Simulation summary

Calculations on tetragonal AgLiCl2 (No. 123) with DFT-PBE yield a lattice constant a of 3.866 Å, a lattice constant c of 5.466 Å, a density of 3.775 g/cm³ and a mean distance to the nearest neighbour of 2.733 Å.
Calculations on Sr2HgB2O6 (R-3m) (on the lattice of Ba2HgB2O6) with mBJ yield an electron effective mass of 0.50 electron masses.